According to HISS, MgAuIn (F-43m) has a bulk modulus of 71 GPa.
At the vdW-DF-cx level, Ti₄C₃N (P4/mmm) shows a calculated band gap of 0.00 eV.
According to HSE, In₆N₅As (P31m) has a volume of 17.1 Å³ per atom.
According to LDA, HfTiGa2Sb2 (Imma) (remark: doubtful: it includes the strain energy of another functional's geometry) has an energy of mixing from TiGaSb and HfGaSb in the P4/nmm structure of 14.93 meV/atom.
At the PET-MAD-S 1.6 (machine-learned potential) level, Na₂GaF₅ (P4/mmm) shows a volume of 14.2 Å³ per atom.
At the HSE06+D3 level, SiSSe (C2/m) (-4.5% biaxial strain in the (001) plane, other dimensions held) shows a lowest optical phonon at the zone centre (negative if imaginary) of 56.62 cm⁻¹.
At the HSE level, CaMg₂WO₆ (R3) shows a volume of 11.5 Å³ per atom.
According to PET-OMat-S (machine-learned potential), rock salt barium oxide (at 1 GPa) has a volume of 21.8 Å³ per atom.
According to WC, RbKZn₂As₂ (P-3m1) has a volume of 26.8 Å³ per atom.
At the PET-MAD-S 1.6 (machine-learned potential) level, SnGe₈Pb₃ (Pmm2) shows a formation energy of 0.15 eV per atom.
At the r²SCAN level, Ag₇Sn (Fm-3m) (+0.5% biaxial strain in the (111) plane) shows a lattice constant a of 8.335 Å, a density of 10.03 g/cm³, a mean distance to the nearest neighbour of 2.938 Å, a shortest distance from Ag to its first shell of neighbours of 2.938 Å, a longest distance from Ag to its first shell of neighbours of 2.955 Å and a strain normal to the (111) plane of -0.376 %.
According to MACE-MPA-0+D3(BJ) (machine-learned potential), HfOHI (R-3m) has a shear modulus (Hill average) of 26.78 GPa, a Young's modulus (Hill average) of 68.03 GPa, an elastic constant C11 of 185.2 GPa, an elastic constant C12 of 84.43 GPa, an elastic constant C13 of 4.49 GPa and an elastic constant C33 of 39.76 GPa.
At the GGA-PBEsol level, Zr₂VCr (R-3m) shows a formation energy of 0.23 eV per atom.
At the HSEsol level, CrB-type YGe (+1.6% biaxial strain in the (001) plane) shows a density of states within about 0.2 eV of the Fermi level of 0.379 states/eV per atom, a mean Fermi velocity of 5.841 10⁵ m/s, an energy relative to the unstrained cell of 7.168 meV/atom and a mean in-plane stress, positive in tension of 3.014 GPa.
At the HSE06+D3(BJ) level, Zr2S3Se (Pm) shows a volume of 21.9 Å³ per atom.
According to DD-r2SCANH, SrCaS4 (P2/c) has a calculated band gap of 3.25 eV.
At the SevenNet-0 (machine-learned potential) level, LiCuSc₂S₄ (I-42m) (remark: without LO-TO splitting) shows a highest zone-center phonon of 315 cm⁻¹.
At the HSE06+D3 level, CIN (R3m) (at 3 GPa) shows a change in volume of -23.32 %.
At the r²SCAN level, ScIn₂GaN₄ (C2/m) (+3% biaxial strain in the (010) plane, other dimensions held) (remark: doubtful: two programs disagree under PBEsol) shows an energy relative to the unstrained cell of 28.05 meV/atom.
At the r²SCAN level, Ba8ZnCd3 (C2/m) shows a density of states within about 0.4 eV of the Fermi level of 0.956 states/eV per atom, a highest zone-centre vibration of the computed cell of 89.24 cm⁻¹ and an energy of mixing from Ba2Zn and Ba2Cd in the I4/mmm structure of 2.861 meV/atom.
At the GGA-PBEsol level, BaSr₃Si₈ (R32) shows a formation energy of -0.42 eV per atom.
According to HSE, ScRuRh₂B (P4/mmm) (remark: doubtful: it includes the strain energy of another functional's geometry) has a formation energy of -0.81 eV per atom.
At the LDA level, Al₄BiAsSb₂ (R3m) shows a volume of 27.4 Å³ per atom.
According to r²SCAN, TaAu (Cmme) (at 20 GPa) has a volume of 16.1 Å³ per atom.